First-principles data

Q: What does r²SCAN give for Ti13S24(001) surface in P-1 (outermost layer S (out of 4 S), subsurface a half-occupied layer of Ti, 3 S (out of 4 S), 2 Ti, 4 S, 2 Ti, 4 S and 3 Ti)?
A: The outward relaxation of surface S atoms relative to the slab center is -0.05 Å.

Task: estimate the r²SCAN+rVV10 with HSE06 band edges result for vanadium incorporated on the Cd sublattice in HgCdTeSe in R3m (remark: further charges may be stable).
Answer: number of unpaired electrons in the +1 charge state 2 and number of unpaired electrons in the 0 charge state 3

Task: estimate the r²SCAN result for Ba3WO6(01-12) surface in R-3 (outermost layer Ba, subsurface BaO2).
Answer: directionally averaged tensile surface stress 0.4 N/m

Q: What does r²SCAN with HSE06 band edges give for a missing Hg atom in Mg4HgS5 in R3m (in the growth limit that most favours this defect) (remark: further charges may be stable)?
A: The defect formation enthalpy with the Fermi energy at midgap is 1.40 eV.

Task: estimate the r²SCAN+rVV10 with HSE06 band edges result for O on As's site in Sr3As4 in Fdd2 (site 16b at 0.09 0.33 0.48) (remark: further charges may be stable).
Answer: trap level E_t − E_v (+/-) 0.40 eV and trap depth E_c − E_t (+/-) 0.75 eV

Q: What does RPA+ on r²SCAN's orbitals give for interstitial In diffusion in Ge (singly positive) (remark: r2SCAN's gap at that k-point is only 0.28 eV in one structure, and the RPA is unsure at small gaps)?
A: The 3D migration barrier is 1.24 eV.

Task: estimate the r²SCAN+rVV10 result for a hole trapped by its own lattice distortion in SrCaSe2 in P4/nmm (remark: no self-trapped carrier was found).
Answer: E_trap 0.00 eV

Q: What does r²SCAN give for a dilute Rh dopant in CsCl-type TaW (remark: it replaces W; with a chemical potential of -0.18 eV for the replaced atom)?
A: The dissolution energy from the elemental solute is -1.53 eV.